[GGA-PBEsol] triclinic RbSnGaF6 (P1, triclinic), in the unit cell of RbSnAlF6 (remark: without LO-TO splitting): top zone-centre optical mode = 542 cm^-1
[LC-ωPBE+SOC] monoclinic BaSrBiTaO6 (Cm, monoclinic) (remark: without LO-TO splitting): top zone-centre optical mode = 822 cm^-1
[GGA-PBEsol] tetragonal Y3Zn2In (P4/mmm, tetragonal) (remark: without LO-TO splitting): top zone-centre optical mode = 154 cm^-1
[HSE] tetragonal NbCo2Cu (P4/mmm, tetragonal), in the unit cell of NbRh2Cu (remark: doubtful; without LO-TO splitting): top zone-centre optical mode = 234 cm^-1
[HSEsol] trigonal LiZrSe2 (P-3m1, trigonal) (remark: without LO-TO splitting): top zone-centre optical mode = 338 cm^-1
[GGA-PBEsol] CaTl2I4 (C2/m), at 2 GPa (remark: without LO-TO splitting): top zone-centre optical mode = 197 cm^-1
[r²SCAN] tetragonal CdZnGeSe4 (I-4, tetragonal), uniaxial strain ε = +2.4% along [100] (remark: without LO-TO splitting): top zone-centre optical mode = 279 cm^-1
[r²SCAN] InGaAsBi (P3m1), on the lattice of InGaPBi (remark: without LO-TO splitting): top zone-centre optical mode = 250 cm^-1
[r2SCAN+D3(BJ)] monoclinic ordered Hf0.5Ti0.5Se2 (P2/m, monoclinic) (remark: without LO-TO splitting): top zone-centre optical mode = 276 cm^-1
[optB86b-vdW] AuPS2 (Pm) (remark: without LO-TO splitting): top zone-centre optical mode = 563 cm^-1
[r²SCAN] tetragonal NaZn2AlTe4 (I-42m, tetragonal) (remark: without LO-TO splitting): top zone-centre optical mode = 312 cm^-1
[GGA-PBEsol] tetragonal Sc2Zr2CoNiZn2 (I4mm, tetragonal), external pressure of 4 GPa (remark: without LO-TO splitting): top zone-centre optical mode = 271 cm^-1